Simulation summary

According to r²SCAN+rVV10, an unsupported (101) thin film of I41/amd anatase TiO2 with a thickness of 4 metal-atom layers (2×1 cell, with 2 × (O replaced by NH) on each face per 39 Å² cell) (remark: not checked against measurements) has a mean bond length of N bound to 3 cations (at the surface) of 1.89 Å, a mean Bader charge of N bound to 3 cations (at the surface) of -1.34 e, a mean bond length of NH2 bound to 2 cations (at the surface) of 2.13 Å, a mean Bader charge of NH2 bound to 2 cations (at the surface) of -0.53 e, a mean bond length of O bound to 2 cations (at the surface) of 1.84 Å and a mean Bader charge of O bound to 2 cations (at the surface) of -1.07 e.

At the r²SCAN+rVV10 level, an isolated AlN(0001) slab of 6 cation planes built from the P6_3mc wurtzite phase (2×2 cell, with 3 × (F⁻ added on the positive face and H⁺ added on the negative face) per 33 Å² cell) (remark: not checked against measurements) shows a mean bond length of N bound to 3 cations (at the polarization's negative face) of 1.81 Å, a mean Bader charge of N bound to 3 cations (at the polarization's negative face) of -2.36 e, a mean bond length of NH bound to 3 cations (at the polarization's negative face) of 1.90 Å and a mean Bader charge of NH bound to 3 cations (at the polarization's negative face) of -1.63 e.

According to r²SCAN+rVV10, a free-standing (101) film of 5 cation layers cut from tetragonal (P42/nmc) Hf0.5Zr0.5O2 (indexed on a 3.6 × 3.6 × 5.2 Å cell, Hf and Zr in alternate planes, with 1 × (3 O replaced by 2 N) on each face per 45 Å² cell) (remark: not checked against measurements; it may have no barrier to the lower form; only metastable) has a mean bond length of N bound to 3 cations (at the face with the lower vacuum level) of 2.11 Å, a mean Bader charge of N bound to 3 cations (at the face with the lower vacuum level) of -1.66 e, a mean bond length of O bound to 2 cations (at the face with the lower vacuum level) of 2.02 Å, a mean Bader charge of O bound to 2 cations (at the face with the lower vacuum level) of -1.32 e, a mean bond length of O bound to 3 cations (at the face with the lower vacuum level) of 2.18 Å and a mean Bader charge of O bound to 3 cations (at the face with the lower vacuum level) of -1.36 e.

At the r²SCAN+rVV10 level, a free-standing (110) film of 12 cation layers cut from rock salt (Fm-3m) GaN (bare) (remark: not checked against measurements; it may have no barrier to the lower form; only metastable) shows a mean bond length of N bound to 3 cations (at the surface) of 1.86 Å and a mean Bader charge of N bound to 3 cations (at the surface) of -1.48 e.

According to r²SCAN+rVV10, a free-standing (110) film of 4 cation layers cut from rutile (P42/mnm) SnO2 (2×1 cell, with 2 × (O replaced by NH) on each face per 43 Å² cell) (remark: not checked against measurements) has a mean bond length of N bound to 3 cations (at the surface) of 2.05 Å, a mean Bader charge of N bound to 3 cations (at the surface) of -1.51 e, a mean bond length of NH2 bound to 2 cations (at the surface) of 2.17 Å, a mean Bader charge of NH2 bound to 2 cations (at the surface) of -0.49 e, a mean bond length of O bound to 2 cations (at the surface) of 1.99 Å and a mean Bader charge of O bound to 2 cations (at the surface) of -1.25 e.

According to r²SCAN+rVV10, an unsupported (001) thin film of β-phase (C2/m) Ga2O3 with a thickness of 6 cation layers (indexed on a 12.2 × 3.0 × 5.8 Å cell, 2×1 cell, with 1 × (3 O replaced by 2 N) on each face per 37 Å² cell) (remark: not checked against measurements) has a mean bond length of N bound to 3 cations (at the surface) of 1.88 Å, a mean Bader charge of N bound to 3 cations (at the surface) of -1.48 e, a mean bond length of O bound to 2 cations (at the surface) of 1.83 Å, a mean Bader charge of O bound to 2 cations (at the surface) of -1.20 e, a mean bond length of O bound to 3 cations (at the surface) of 1.92 Å and a mean Bader charge of O bound to 3 cations (at the surface) of -1.30 e.